## monoclinic Na3CoNi4O8 (space group C2/m, #12)
PBE+U results
formation energy: -1.37 eV/atom

## hexagonal Au2In (space group P6_3/mmc, #194)
DFT (PBE) results
remark: doubtful: it includes the strain energy of another functional's geometry
formation energy: -0.08 eV/atom

## orthorhombic Pb2Cd2SeTe3 (space group Pmmm, #47)
DFT (PBEsol) results
formation energy: -0.32 eV/atom

## monoclinic Sc4PtZn (space group C2/m, #12)
DFT (PBEsol) results
formation energy: -0.53 eV/atom